Simulation summary

* antiperovskite Y3SnC, r2SCAN-optimized geometry: PBEsol + Boltzmann transport with a constant mean free path (remark: the same calculation in r2SCAN missed its lab check) nH(295 K) from the magnitude of the mean Hall coefficient 0.998 ×10²² cm⁻³, ratio of Hall mobility to mean free path (in nm) at 295 K 2.71 cm² V⁻¹ s⁻¹
* elementary step cyclo[C(CH2)CHCHCHCH]* → cyclo[C(CH2)CCHCHCH]* + H* on the Al/Sc-terminated Al3Sc(111) surface: optB88-vdW//rev-vdW-DF2 (remark: the same calculation in rev-vdW-DF2 missed its lab check) activation barrier relative to the adsorbed reactant 1.56 eV, transition-state energy referenced to the vapor-phase reactant -0.88 eV
* substitutional Cl on the O site in amorphous In-Ga-O (In:Ga = 1:2), O site, originally CN = 3 with r(O–Ga) = 1.87, 1.88, 2.04 Å: HSE06 (remark: a learned potential made the glass; not checked against measurements; one site in one model) reaction energy ΔE for V_O (charge 0) + ½Cl2 → filled site (charge +1) with EF at the conduction band minimum (negative if favourable) -1.82 eV, reaction energy ΔE for V_O (charge +2) + ½Cl2 → filled site (charge +1) with EF at the conduction band minimum (negative if favourable) -1.54 eV
* amorphous InGaZnO4, O atom (bonded to 2 Ga and 2 Zn at 1.82 to 2.35 Å), sample 5, generated by quenching, no defect introduced: LAK on r²SCAN geometries (remark: such values missed their lab check; a learned potential made the glass; the sign means little, as η is near 1) ¹⁷O C_Q -2.73 MHz
* amorphous In2O3, O atom (neighbours In at 2.06 Å (which has 6 O), In at 2.06 Å (6 O), In at 2.10 Å (6 O)), quenched, defect-free, sample ID 3, 1 eV broadening applied, energy calibrant: measured ZnO peak: LAK with a full core hole on r²SCAN geometries (remark: not checked against measurements; a learned potential made the glass) O K-edge absorption cross section at the 1st of 2 peaks 0.83 Mb, X-ray absorption cross-section σ at the 2nd of 2 O K-edge peaks 0.74 Mb
* HfO2, antipolar o-phase (Pbca), Sc on 6.25% of cation sites, 1.56% of O sites vacant for charge compensation and another 1.56% of O sites vacant without compensation, zero external stress, random alloy modelled by one Hf30Sc2O62 SQS: PBEsol (remark: not checked against measurements) total energy relative to the ferroelectric orthorhombic phase (Pca21) -11.9 meV per formula unit
* the gas-phase dissociation AsCl2(NHtBu) → AsCl(NHtBu) + Cl: B2GP-PLYP-D3(BJ)//ωB97X-D3(BJ) (remark: not checked against measurements) BDE(0 K) 3.28 eV
* the fcc Cu(111) / CsCl-type RuAl(110) junction, listed from the bottom up, matched at 12:5 surface cells, strained by up to 1.9%, each crystal's close-packed rows turned from the last one's by 5°: LDA + Landauer transport (remark: the same calculation in r2SCAN missed its lab check on sharp joins of pure metals; an idealized interface; its magnetic state is unsure) specific resistance, ↑ spin channel only 1.95 fΩ m², spin-resolved specific resistance (spin down) 1.95 fΩ m²